DFT results

compound, system, functional, remark, ¹⁴N Fermi contact hyperfine constant [MHz], ¹⁴N dipolar HFCC A_dip (A∥ = A_iso + 2A_dip) [MHz]
AlN, "Ir-for-Al substitution (IrAl), charge 0, spin 1, about C3v symmetry, nucleus: N with 3 Al at 1.90 Å and 1 Ir at 2.06 Å, 2.06 Å from the atom with the most spin", r2SCAN on HSE06 geometries, in a test radical the isotropic part was over 25% off the all-electron value, 0.34, -0.82